α-Rh2As
functional: the RPA on a second structure type (on r2SCAN's orbitals)
relative energy of the rutile phase in the random-phase approximation: 571 meV per atom
magnitude of the RPA total-energy difference relative to the rutile phase: 571 meV per atom

IrSi2 (space group #225)
functional: the RPA on a second structure type (on r2SCAN's orbitals)
relative energy of the rutile phase in the random-phase approximation: 251 meV per atom
magnitude of the RPA total-energy difference relative to the rutile phase: 251 meV per atom